Computed values

We ran PBEsol+DMFT on Y2PdAg (space group P4/mmm) and found that its maximum PM-phase persistent d-shell moment is 0.024 μ_B, its largest instantaneous d-shell magnetic moment is 0.755 μ_B and its effective mass enhancement is 1.004. We ran PBEsol+DMFT on Cu2CoSiSe2Te2 (space group C2) (remark: not the ground state) and found that its maximum PM-phase persistent d-shell moment is 1.928 μ_B and its largest instantaneous d-shell magnetic moment is 2.046 μ_B. We ran PBEsol+DMFT on WMnFeAl (space group F-43m) (+1% biaxial strain in the (001) plane) and found that its maximum PM-phase persistent d-shell moment is 0.074 μ_B, its largest instantaneous d-shell magnetic moment is 1.786 μ_B and its effective mass enhancement is 1.238. When Zr3V2CN4 (space group P3m1) is calculated with PBEsol+DMFT, the maximum PM-phase persistent d-shell moment is 0.277 μ_B, the largest instantaneous d-shell magnetic moment is 1.713 μ_B and the effective mass enhancement is 1.148. We ran PBEsol+DMFT on MnPt5 (space group Cmmm) and found that its maximum PM-phase persistent d-shell moment is 3.982 μ_B and its largest instantaneous d-shell magnetic moment is 4.082 μ_B. We ran PBEsol+DMFT on WV3S8 (space group P-6m2) (on the lattice of WMo3S8) and found that its maximum PM-phase persistent d-shell moment is 0.477 μ_B, its largest instantaneous d-shell magnetic moment is 1.808 μ_B and its effective mass enhancement is 1.473. When Mo2N (dimolybdenum nitride) (space group Pmmn) is calculated with PBEsol+DMFT, the maximum PM-phase persistent d-shell moment is 0.075 μ_B, the largest instantaneous d-shell magnetic moment is 1.739 μ_B and the effective mass enhancement is 1.124. We ran PBEsol+DMFT on Ta3Ru (space group Immm) and found that its maximum PM-phase persistent d-shell moment is 0.024 μ_B, its largest instantaneous d-shell magnetic moment is 1.513 μ_B and its effective mass enhancement is 1.023. We ran PBEsol+DMFT on CoNi3 (space group R-3m) (+2.4% biaxial strain in the (0001) plane, other dimensions held) and found that its maximum PM-phase persistent d-shell moment is 1.153 μ_B, its largest instantaneous d-shell magnetic moment is 1.732 μ_B and its effective mass enhancement is 2.612. We ran PBEsol+DMFT on Mg3IrNi2In3 (space group P-62m) and found that its maximum PM-phase persistent d-shell moment is 0.070 μ_B, its largest instantaneous d-shell magnetic moment is 0.935 μ_B and its effective mass enhancement is 1.169. When AgMn2TlTe4 (space group I-42m) is calculated with PBEsol+DMFT, the maximum PM-phase persistent d-shell moment is 4.805 μ_B and the largest instantaneous d-shell magnetic moment is 4.826 μ_B. When TiRhIr2Al8 (space group P4/mmm) is calculated with PBEsol+DMFT, the maximum PM-phase persistent d-shell moment is 0.250 μ_B, the largest instantaneous d-shell magnetic moment is 1.689 μ_B and the effective mass enhancement is 1.109. When ScV2N2 (space group Immm) is calculated with PBEsol+DMFT, the maximum PM-phase persistent d-shell moment is 0.178 μ_B, the largest instantaneous d-shell magnetic moment is 1.781 μ_B and the effective mass enhancement is 1.252. When TiIrZn2 (space group F-43m) is calculated with PBEsol+DMFT, the maximum PM-phase persistent d-shell moment is 0.203 μ_B, the largest instantaneous d-shell magnetic moment is 1.641 μ_B and the effective mass enhancement is 1.132. We ran PBEsol+DMFT on VS (vanadium monosulfide) (space group P-6m2) and found that its maximum PM-phase persistent d-shell moment is 0.303 μ_B, its largest instantaneous d-shell magnetic moment is 1.905 μ_B and its effective mass enhancement is 1.344. When Y3Ru2Ni (space group P4/mmm) is calculated with PBEsol+DMFT, the maximum PM-phase persistent d-shell moment is 0.057 μ_B, the largest instantaneous d-shell magnetic moment is 1.442 μ_B and the effective mass enhancement is 1.123. When Zr3NbN2 (space group Amm2) is calculated with PBEsol+DMFT, the maximum PM-phase persistent d-shell moment is 0.066 μ_B, the largest instantaneous d-shell magnetic moment is 1.698 μ_B and the effective mass enhancement is 1.039. We ran PBEsol+DMFT on SrCo3Ga2 (space group P6/mmm) and found that its maximum PM-phase persistent d-shell moment is 0.641 μ_B, its largest instantaneous d-shell magnetic moment is 1.484 μ_B and its effective mass enhancement is 2.374. When ZrNbAl (space group P6_3/mmc) is calculated with PBEsol+DMFT, the maximum PM-phase persistent d-shell moment is 0.072 μ_B, the largest instantaneous d-shell magnetic moment is 1.717 μ_B and the effective mass enhancement is 1.085. When AlSc3Ru2 (space group P4/mmm) is calculated with PBEsol+DMFT, the maximum PM-phase persistent d-shell moment is 0.032 μ_B, the largest instantaneous d-shell magnetic moment is 1.437 μ_B and the effective mass enhancement is 1.048. We ran PBEsol+DMFT on TiPt4Al (space group Cmmm) (+2% biaxial strain in the (001) plane) and found that its maximum PM-phase persistent d-shell moment is 0.090 μ_B, its largest instantaneous d-shell magnetic moment is 1.531 μ_B and its effective mass enhancement is 1.044. We ran PBEsol+DMFT on Ir2Co5NiGe4 (space group Fmm2) and found that its maximum PM-phase persistent d-shell moment is 0.640 μ_B, its largest instantaneous d-shell magnetic moment is 1.513 μ_B and its effective mass enhancement is 1.808. When HfAl2Mn3 (space group P4/mmm) is calculated with PBEsol+DMFT, the maximum PM-phase persistent d-shell moment is 2.835 μ_B and the largest instantaneous d-shell magnetic moment is 3.144 μ_B. When MgMnAl (space group Pmmm) is calculated with PBEsol+DMFT, the maximum PM-phase persistent d-shell moment is 2.361 μ_B and the largest instantaneous d-shell magnetic moment is 2.812 μ_B.